First-principles data

- aqueous cleavage of the Si-H bond of Si(SiH3)(PH2)(OH)-H (a cluster model of silicon with phosphorus) by water, 3 further explicit waters, in pure water, associative path: ωB97M-V/SMD//B3LYP-D4 (remark: this method missed its lab check) Gibbs energy of the reactant complex relative to the separated reactants (25 °C) 13.1 kJ/mol, Gibbs energy of the intermediate relative to the separated reactants (adduct, 25 °C) 83.2 kJ/mol, Gibbs energy of the second transition state relative to the separated reactants (Si-H breaks and H transfer, 25 °C) 101.5 kJ/mol, Gibbs energy of the product complex relative to the separated reactants (25 °C) -63.6 kJ/mol
- HF2⁻-induced Si–C bond scission in Si(OH)2F–CH3 (low-k OSG cluster model) in aqueous solution, 3 further explicit waters, etchant at 1 mol/L, direct path with no adduct: LC-ωPBE-D3(BJ)/SMD//B3LYP-D4 (remark: this method missed its lab check) Gibbs energy of the reactant complex relative to the separated reactants (25 °C) 14.4 kJ/mol, Gibbs energy of the transition state relative to the separated reactants (Si-F forms, Si-C breaks and H transfer, 25 °C) 150.1 kJ/mol, Gibbs energy of the product complex relative to the separated reactants (25 °C) -86.4 kJ/mol
- SiH2(SiH3)-SiH3 + HF + H3O⁺ (aqueous Si–Si cleavage, Si cluster model), 3 further explicit waters, etchant at 1 mol/L, its parts already together, direct path with no adduct: PBE0-D3(BJ)/SMD//B3LYP-D4 (remark: this method missed its lab check) Gibbs energy of the reactant complex relative to the separated reactants (25 °C) 32.3 kJ/mol, Gibbs energy of the transition state relative to the separated reactants (Si-F forms, Si-Si breaks and 3 H transfers, 25 °C) 140.4 kJ/mol, Gibbs energy of the product complex relative to the separated reactants (25 °C) -19.6 kJ/mol
- cleavage of the Ga–P bond by aqueous OH⁻ in the Ga(OH)2(H2O)-PH2 cluster model of GaP, 3 further explicit waters, etchant at 1 mol/L, hydrolysis: ωB97M-V/SMD//B3LYP-D4 (remark: this method missed its lab check; includes the metal's uptake of water; the metal may hold too few waters) Gibbs energy of the reactant complex relative to the separated reactants (25 °C) -51.6 kJ/mol, Gibbs energy of the first transition state relative to the separated reactants (Ga-O forms and Ga-P breaks, 25 °C) 37.4 kJ/mol, Gibbs energy of the intermediate relative to the separated reactants (with the bond broken and no new group other than water on the metal, 25 °C) 21.3 kJ/mol, Gibbs energy of the product complex relative to the separated reactants (25 °C) -61.6 kJ/mol
- the aqueous cleavage of the Sn-O bond of Sn(OH)3-OSn(OH)2CH3 (a cluster model of a tin-oxo resist) by HF2⁻, 3 further explicit waters, etchant at 1 mol/L, a path on which the metal first binds the new group: PBE0-D3(BJ)/SMD//B3LYP-D4 (remark: this method missed its lab check; includes the metal's uptake of water; the metal may hold too few waters; forms with a further bridge, which can be much lower, were left out) Gibbs energy of the reactant complex relative to the separated reactants (25 °C) -10.2 kJ/mol, Gibbs energy of the first transition state relative to the separated reactants (Sn-F forms and H transfer, 25 °C) 7.2 kJ/mol, Gibbs energy of the intermediate relative to the separated reactants (with the bond whole and a new group other than water on the metal, 25 °C) -46.8 kJ/mol, Gibbs energy of the second transition state relative to the separated reactants (Sn-O breaks, 25 °C) -10.6 kJ/mol, Gibbs energy of the product complex relative to the separated reactants (25 °C) -61.5 kJ/mol
- NH3-promoted aqueous-phase hydrolysis of the In-As linkage in the In(OH)2(H2O)-AsH2 cluster representing InAs, 3 further explicit waters, etchant at 1 mol/L, a path on which the metal first binds the new group: LC-ωPBE-D3(BJ)/SMD//B3LYP-D4 (remark: this method missed its lab check; includes the metal's uptake of water; the metal may hold too few waters) Gibbs energy of the reactant complex relative to the separated reactants (25 °C) -11.6 kJ/mol, Gibbs energy of the first transition state relative to the separated reactants (In-N forms, 25 °C) 8.9 kJ/mol, Gibbs energy of the first intermediate relative to the separated reactants (with the bond whole and a new group other than water on the metal, 25 °C) -24.1 kJ/mol, Gibbs energy of the second transition state relative to the separated reactants (3 H transfers, 25 °C) 70.0 kJ/mol, Gibbs energy of the second intermediate relative to the separated reactants (with the bond whole and a new group other than water on the metal, 25 °C) 15.2 kJ/mol, Gibbs energy of the third transition state relative to the separated reactants (In-N breaks, 25 °C) 50.5 kJ/mol
- the aqueous cleavage of the Si-O bond of SiF3-OB(OH)3⁻ (a cluster model of borosilicate glass) by F⁻, 3 further explicit waters, etchant at 1 mol/L, associative path: PBE0-D3(BJ)/SMD//B3LYP-D4 (remark: this method missed its lab check; continuum solvation is poor at so high a charge) Gibbs energy of the reactant complex relative to the separated reactants (25 °C) 38.8 kJ/mol, Gibbs energy of the first transition state relative to the separated reactants (Si-F forms, 25 °C) 46.1 kJ/mol, Gibbs energy of the first intermediate relative to the separated reactants (adduct, 25 °C) 2.9 kJ/mol, Gibbs energy of the second transition state relative to the separated reactants (Si-O forms, 25 °C) 40.0 kJ/mol, Gibbs energy of the second intermediate relative to the separated reactants (adduct, 25 °C) 24.2 kJ/mol, Gibbs energy of the third transition state relative to the separated reactants (2 H transfers, 25 °C) 49.1 kJ/mol
- oxidation of the Si–H bond in the silicon cluster model SiH(SiH3)2–H by HO2⁻ in aqueous solution, 1 further explicit water, etchant at 1 mol/L, multistep oxidation: PBE0-D3(BJ)/SMD//B3LYP-D4 (remark: this method missed its lab check; with so few waters the separated reactants lie too high, so the etchant seems too reactive) Gibbs energy of the reactant complex relative to the separated reactants (25 °C) 30.1 kJ/mol, Gibbs energy of the intermediate relative to the separated reactants (adduct, 25 °C) 13.6 kJ/mol, Gibbs energy of the second transition state relative to the separated reactants (H-O forms, Si-H breaks and O-O breaks, 25 °C) 55.4 kJ/mol, Gibbs energy of the product complex relative to the separated reactants (25 °C) -411.7 kJ/mol